First-principles data

When trigonal ScInMo2O8 in P-3m1, no. 164 is calculated with r²SCAN+U, the mean Bader atomic volume of scandium is 8.4 Å³, the mean Bader atomic volume of indium is 26.9 Å³, the mean Bader atomic volume of molybdenum is 11.3 Å³ and the mean Bader atomic volume of oxygen is 18.3 Å³. When cubic Fe2Pd in Fd-3m, no. 227 is calculated with DFT-r2SCAN, the intensity reflection coefficient at 450 nm is 57 %, the intensity reflection coefficient at 550 nm is 53 %, the intensity reflection coefficient at 633 nm is 51 % and the intensity reflection coefficient at 650 nm is 52 %. When monoclinic AgCo(SO4)2 in C2/m, no. 12 is calculated with r²SCAN+U, the maximum integrated spin magnetization within an atomic sphere is 2.64 μB. When trigonal BaAg2Se2 in P-3m1, no. 164 is calculated with r²SCAN+rVV10, the electric field gradient Vzz at Se is -0.66 ×10²¹ V/m² and the asymmetry parameter of the electric field gradient at Se is 0.00.